Computed values

crystal & system & theory & remark & result \\
\hline
(101) surface of α-cristobalite SiO2 with a single-silanol density of 4.9 nm⁻² & N atom (in C7H12NZr; bonded to 2 C and Zr) of the adsorbed product of the step O-Zr(C5H5)(NMe2)2* → O-ZrH(C5H5)(NMe2)* + MeN=CH2 (earlier: ZrCp(NMe2)3 binds at O-H and loses NMe2 as HNMe2), surface concentration Γ = 0.61 nm⁻² & r2SCAN ΔSCF on r2SCAN+rVV10 geometries & its lab check passed, but had no case like this; the product may have lower forms & N 1s XPS binding energy referred to the vacuum level of the surface before adsorption and calibrated to a single measured peak 403.61 eV \\
β-Si3N4(0001) termination carrying 6.0 NH2 + 6.0 NH per nm² & N atom (in C7H13HfN2; bonded to 2 C and Hf; accepting an H bond from N) of the adsorbed product of the step N-Hf(C5H5)(NMe2)2* + NH3 → N-Hf(C5H5)(NH2)(NMe2)* + HNMe2 (earlier: HfCp(NMe2)3 binds at N-H and loses NMe2 as HNMe2), surface concentration Γ = 0.67 nm⁻² & r2SCAN ΔSCF on r2SCAN+rVV10 geometries & its lab check passed, but had no case like this; the product may have lower forms & N 1s XPS binding energy referred to the vacuum level of the surface before adsorption and calibrated to a single measured peak 401.83 eV; N 1s core-level shift with respect to the substrate line 1.41 eV; initial-state component of the N 1s binding energy shift with respect to the substrate line 1.05 eV; final-state contribution to the N 1s core-level shift relative to the substrate peak 0.36 eV \\